{"formula": "AuInSb₂", "sg": "P4mm", "xc": "HSE06", "ΔH_f [eV per atom]": 0.14}
{"formula": "chalcopyrite zinc tin nitride", "case": "biaxially strained by +0.5% in the (001) plane", "xc": "M06-SX", "computed energy band gap [eV]": 1.60}